Compound	System	Functional	Remark	Thermodynamic transition level ε(0/-2) relative to the valence band maximum of amorphous Al2O3 [eV]
interstitial-type O defect near the boundary of non-crystalline Al2O3 on non-crystalline SiO2	on the a-Al2O3 side, 0.9 Å from interface 2, bonds to Al: 4 at charge +2, 4 at charge -2	TASK	one site in one model; the glass itself may hold the carrier; the defect moves or rebonds away from this site; the same calculation in HSE06 missed its lab check	0.47